DFT results

[GGA-PBEsol] Sr3TiFe2O9 in P4/mmm, -1.6% uniaxial strain along [110]: net spin moment = 0.44 Bohr magnetons per atom
[r2SCAN+D3(BJ)] Sr2MgCl6 in C2/m: m_e* = 0.50 m_0
[PET-OMat-S (machine-learned potential)] Rb2K2ZnBi2 in R-3m: formation enthalpy = -0.35 eV per atom
[HSE12s] Ge1 Mg1 O6 Te1 in P312: computed smallest direct gap = 5.365 eV
[GGA-PBEsol] half-Heusler URhSb: V/N = 22.5 A^3/atom
[r²SCAN] ordered Cd0.25Mg0.75Se in Pmm2: V/N = 26.8 A^3/atom
[GGA-PBEsol] Ba2 Nb1 O6 Sc1 in Amm2, under biaxial strain of -3% in the (010) plane (remark: doubtful): reciprocal of the direction-averaged inverse hole effective mass = 0.807 m_0
[GGA-PBEsol] ordered Mg0.6Zn0.4S0.2Te0.8 in R3m, with the lattice vectors of Cd3Zn2STe4: m_e* = 0.17 m_0
[GGA-PBEsol] 2H-LiTaS2: m_e* = 0.46 m_0
[r²SCAN] ordered Tl2Si0.5Ge0.5S5 in P1, with the lattice vectors of In4SiGeS10: m_e* = 0.27 m_0
[GLLB-SC] H2Ca2O3 in P-3m1, +0.8% uniaxial strain along [11-20]: m_e* = 0.58 m_0
[HSE] Ga3 S1 Se3 in R-3m: V/N = 21.7 A^3/atom
[HSE] Al1 Cr4 Mo1 in F-43m: density of electronic states g(E) within roughly 0.2 eV on either side of the Fermi level = 0.394 states/eV per atom, polycrystalline shear modulus in the Voigt-Reuss-Hill approximation = 109.3 GPa, E_Hill = 287.1 GPa, elastic stiffness constant C11 = 369.6 GPa, elastic stiffness constant C12 = 199.4 GPa, elastic stiffness constant C44 = 129.3 GPa
[rVV10] C6H12N2Te4Sn in C2/c: V/N = 14.9 A^3/atom
[PET-MAD-S 1.6 (machine-learned potential)] Pt1 Zr8 in I4/mmm: lowest ω_opt(Γ) (< 0 if imaginary) = -41.96 cm⁻¹
[vdW-DF2] zinc tungsten oxide in P2/c, -1% axial strain in the [001] direction: computed band gap = 2.94 eV